DFT-HSE06 gives orthorhombic N3 O1 P2 Tl1 [#46] a calculated minimum direct energy gap of 4.51 eV.
Boltzmann equation in r2SCAN predicts that rhombohedral Na1 Nd1 S2 [#166] has a fractional contribution of intermode tunnelling to κph at T = 300 K from the phonon Boltzmann equation in r2SCAN of 3 %, a BTE-calculated mean phonon thermal conductivity κph at 300 K using the r²SCAN functional of 3.36 W/m-K, a r2SCAN anisotropy ratio (max/min) of the lattice thermal conductivity κL at 300 K of 2.3, a κ_lat along the lowest-conductivity axis (T = 300 K, r²SCAN) of 1.78 W/m-K and an average frequency-normalised phonon broadening at 300 K at the r2SCAN level of 2.6 %.
DFT-r2SCAN gives orthorhombic N5 Nb2 Ta1 [#36] a net magnetic moment μ of 0.00 μB per atom.
Boltzmann equation in r2SCAN gives LiYF4 [I41/a] an average lattice thermal conductivity at 300 K (r2SCAN) of 5.69 W/m-K. In experiments on LiYF4 (I41/a), the thermal conductivity is 6 W/(m K) (scheelite, 300 K).
r2SCAN+rVV10 predicts that cubic K₂LiAlF₆ [#225] has a calculated minimum direct energy gap of 8.97 eV.
DFT-r2SCAN predicts that monoclinic O6 P2 Pb1 [#14] has an enthalpy of formation of -2.19 eV atom⁻¹.
optB86b-vdW gives orthorhombic F6 N1 O2 P1 [#65] a density ρ of 2.66 g/cm^3 and an energy above the lowest-energy combination of other phases of 10 meV atom⁻¹.
DFT-HSE06 predicts that ZnBe4S5 [Cmc21] has an enthalpy of formation of -1.13 eV atom⁻¹.